We ran MACE-MPA-0 (machine-learned potential) on fluorite-type NiSi2 and found that its formation enthalpy is -0.35 eV/atom. In experiments on it, the formation enthalpy is -87 kJ/mol.
When a neutral W vacancy in a sheet of WMoSe4 (36-atom cell) is calculated with PBE (remark: doubtful), the net spin magnetization integrated over the cell is 0.000 μ_B.
When a niobium-for-tungsten substitution (Nb_{W}) (site 2 of 2) in WMoN2 in P3m1, trigonal (site fraction 1/8) is calculated with MACE-MPA-0 (machine-learned potential) (remark: doubtful), the substitutional energy is -1.40 eV.
We ran PBE on a platinum-for-ruthenium substitution (Pt_{Ru}) in MgRuSn4 in I4/mcm, tetragonal (site fraction 1/4) (remark: doubtful) and found that its DOS within ~0.4 eV of E_F is 0.365 states/eV per atom.
When the (010) surface of Ta2O5 in Cmmm, orthorhombic (d_slab = 13.1 Å) is calculated with r²SCAN, the IP is 5.87 eV.
We ran PBEsol on the (001) surface of rock-salt ScN (d_slab = 8.9 Å) and found that its surface energy per unit area is 1.35 J/m2.
We ran PBEsol on the (100) surface of HfVO4 in P-421m, tetragonal (d_slab = 4.7 Å) and found that its magnetic moment per atom is 0.17 μB per atom.
When the (110) surface of full-Heusler MnNi2Ge (d_slab = 4.0 Å) is calculated with LDA, the calculated E_g is 0.00 eV.